Computed values

- gaseous Fe(CO)(NO)2⁺, doublet, cation of: carbonyldinitrosyliron: ωB97X-D3(BJ) stockholder (Hirshfeld) charge on Fe 0.45 e, charge on the carbonyl ligand from Hirshfeld population analysis 0.27 e, least positive Hirshfeld charge on one nitrosyl ligand 0.13 e, most positive Hirshfeld charge on one nitrosyl ligand 0.16 e, Hirshfeld spin population on the Fe atom 2.80, Hirshfeld spin density on the CO ligand 0.05
- gaseous Fe(PF3)2, name: bis(trifluorophosphine)iron: ωB97X-D3(BJ) stockholder (Hirshfeld) charge on Fe 0.11 e, Hirshfeld charge on each trifluorophosphine ligand -0.06 e, Hirshfeld spin population on the Fe atom 2.11, Hirshfeld spin population on each trifluorophosphine ligand -0.06
- gaseous FeCpCl(CO)⁺, quartet, cation of: carbonylchloro(cyclopentadienyl)iron: ωB97X-D3(BJ) stockholder (Hirshfeld) charge on Fe 0.33 e, Hirshfeld charge on the Cp ligand 0.53 e, stockholder (Hirshfeld) charge on Cl -0.11 e, charge on the carbonyl ligand from Hirshfeld population analysis 0.25 e, Hirshfeld spin population on the Fe atom 2.87, Hirshfeld spin on Cp -0.12
- gaseous Fe(dmbd)⁺, quartet, cation of: (2,3-dimethylbutadiene)iron: ωB97X-D3(BJ) stockholder (Hirshfeld) charge on Fe 0.53 e, Hirshfeld charge on the 2,3-dimethylbutadiene ligand 0.47 e, Hirshfeld spin population on the Fe atom 3.01, Hirshfeld spin population on the 2,3-dimethylbutadiene ligand -0.01